Formula; Symmetry; System; Theory; Remark; Result
PbSnMgSe3; P21/m; -; SOGGA; doubtful; electron effective mass m* 0.17 m₀
ordered Ta₀.₂₅Nb₀.₇₅As₀.₂₅P₀.₇₅; Cm; at 15 GPa; PET-OMat-S (machine-learned potential); -; cell volume per atom 15.4 Å^3/atom